DFT results

r2SCAN+rVV10 run on 4H-SiC(000-1) with all other sites capped by H, reaction SiHCl3(g) → SiHCl2* + Cl* (dissociative adsorption) at two neighbouring top atoms (bare C and bare C), 0.98 nm² cell (remark: this method missed its lab check on barriers; a spin crossing wasn't calculated; its electronic state is in doubt) finished: barrier height referenced to the adsorbed state = 0.73 eV, transition-state energy relative to the separated reactants = 0.35 eV, reverse activation energy = 3.07 eV, overall energy barrier (largest rise from any state to a later one) = 0.73 eV
ωB97M-V//r2SCAN+rVV10 run on fluorinated (-111)-oriented slab of monoclinic ZrO2 with 18.0 × 10¹⁴ fluorine atoms per cm², ligand transfer F* + TiCl4 → Cl* + TiFCl3, which hands Cl to a top Zr atom (originally bonded to 5 F and 3 O), 1.33 nm² cell (remark: r2SCAN+rVV10 missed its lab check on barriers; a higher saddle may lie on the way; a lower path may exist; the starting site has a lower form; the surface is metastable, as it has a lower form) finished: E(TS) − E(adsorbed state) = 0.89 eV, transition-state energy relative to the separated reactants = -0.23 eV, reverse activation energy from the adsorbed products = 0.34 eV
HSE06-D3(BJ)//r2SCAN+rVV10 with a ωB97M-V cluster correction run on Si(110), with one H on each top Si atom, etch step (*Si)(*SiH)2Si(OH) + H2O(g) + H2O(g) → (*SiH)2Si(OH)2 + *SiH + H2O(g) (H2O breaking the Si-Si back bond, with a second H2O as the proton's relay), 1.25 nm² cell (remark: r2SCAN+rVV10 missed its lab check on barriers; a higher saddle may lie on the way) finished: E_act (adsorbed reactants → TS) = 1.73 eV, transition-state energy relative to the separated reactants = 0.99 eV, reverse activation energy relative to the adsorbed products = 1.95 eV
RPBE//r2SCAN+rVV10 run on amorphous SiO2 with 4.1 OH/nm², reaction O-H* + SiPh(OMe)3 → O-Si(OMe)3* + C6H6 (first ligand exchange), 1.45 nm² cell (remark: r2SCAN+rVV10 missed its lab check on barriers; one patch of a glass that a learned potential made) finished: barrier height referenced to the adsorbed state = 1.67 eV, transition-state energy relative to the separated reactants = 1.92 eV, reverse activation energy from the adsorbed products = 2.57 eV, energetic span δE, max(E_j − E_i) with state j after state i, desorption included = 1.92 eV
optB88-vdW//r2SCAN+rVV10 run on pristine Ge(100) with tilted dimers in a p(2×2) arrangement, reaction SiH2Cl2 → SiH2Cl* + Cl*, 1.28 nm² cell (remark: r2SCAN+rVV10 missed its lab check on barriers; a lower path may exist) finished: surface reaction barrier starting from the adsorbed state = 0.35 eV, transition-state energy relative to the separated reactants = -0.14 eV
r2SCAN+rVV10 run on O-covered Ir(111) (1.0 O atoms per nm² on the terrace), etch step *Ir + *O → IrO(g) (the Ir is an adatom, and takes O from the terrace), 1.02 nm² cell (remark: not checked against measurements; a higher saddle may lie on the way) finished: activation energy = 0.66 eV, reverse activation energy from the adsorbed products = 0.71 eV
r2SCAN+rVV10 run on pristine Mo(110), reaction Mo(MeCp)(CO)2(NO) → Mo(MeCp)(CO)2* + NO* (Mo(MeCp)(CO)2(NO) = dicarbonyl(methylcyclopentadienyl)(nitrosyl)molybdenum), 1.12 nm² cell (remark: this method missed its lab check on barriers; the adsorbed molecule has a nearly broken bond) finished: surface reaction barrier starting from the adsorbed state = 1.80 eV
HSE06-D3(BJ)//r2SCAN+rVV10 run on amorphous Al2O3 with 7.2 OH/nm², reaction O-H* + MoOCl4 → O-MoOCl3* + HCl at a full inhibitor layer of acetylacetone (enol) (bound by Hacac + OH* → C5H7O2* + H2O; 3.6 per nm²), less one molecule per cell,, 1.11 nm² cell (remark: not checked against measurements; from a constrained structure, not a true saddle; its electronic state is in doubt; one patch of a glass that a learned potential made; the slab has a lower form) finished: surface reaction barrier starting from the adsorbed state = 0.09 eV